RPBE//r²SCAN+rVV10 gives the reaction GeH2C4H9* → GeH2* + H* + CH2C(CH3)2(g) (β-hydride elimination; the group's β H atom goes to a surface Si atom that is three or more bonds from its site) at the two atoms of one dimer (Si-GeH2C4H9 and Si-H) on otherwise bare Si(001)-(2×1) (2.36 nm² simulation cell) (remark: not checked against measurements; a lower path may exist; the saddle covers only part of the step) a barrier height with respect to the start of the path of 1.05 eV, an E_a,rev (from adsorbed products) of 0.23 eV and an overall barrier height, largest energy difference between any state and a later, higher one, counting desorption of 1.35 eV.

rev-vdW-DF2//r²SCAN+rVV10 predicts that the reaction N-H* + W(NtBu)2(NMe2)2 → N-W(NtBu)2(NMe2)* + HNMe2 (first ligand exchange) on β-Si3N4 (0001) surface with NH2 and NH densities of 6.0 and 6.0 nm⁻², respectively (1.50 nm² simulation cell) (remark: r2SCAN+rVV10 missed its lab check on barriers) has a barrier height referenced to the adsorbed state of 0.99 eV, a TS energy vs. separated reactants of 0.31 eV, an E_a,rev (from adsorbed products) of 0.65 eV and an overall barrier height, largest energy difference between any state and a later, higher one, counting desorption of 0.99 eV.

ωB97M-V//r²SCAN+rVV10 predicts that the reaction C4H12NSi* + H2 → C4H13NSi + H* at a full inhibitor layer of bis(dimethylamino)dimethylsilane (bound by SiMe2(NMe2)2 + H* → SiC4H12N* + C2H7N; 0.7 per nm²) on model SiOCH: methylated a-SiO2, 2.8 Si-CH3 nm⁻², 1.4 OH nm⁻² (1.45 nm² periodic slab model) (remark: r2SCAN+rVV10 missed its lab check on layers' densities and losses; one patch of a glass that a learned potential made; the slab may have a lower form) has a surface reaction barrier starting from the adsorbed state of 2.71 eV, an apparent activation energy relative to the separated reactants of 2.64 eV, a reaction energy with the products still adsorbed, referenced to the separated reactants of 1.08 eV, a ΔE, separated reactants → separated products of 1.66 eV and a desorption energy E_des of the gas-phase product of 0.58 eV.

rev-vdW-DF2//r²SCAN+rVV10 predicts that the reaction Si2H6(g) → SiH3* + SiH3* (dissociative adsorption) at the two atoms of one dimer (bare Si and bare Si) on Si(001)-2×1 with H background coverage around the reaction site and one As atom just beneath that site (2.36 nm² simulation cell) (remark: r2SCAN+rVV10 missed its lab check on barriers; a lower path may exist) has a barrier height referenced to the adsorbed state of 1.24 eV, a TS energy vs. separated reactants of 0.80 eV, an activation energy of the reverse reaction of 2.49 eV and an overall kinetic barrier (largest cumulative energy climb between any state and a later one) of 1.24 eV.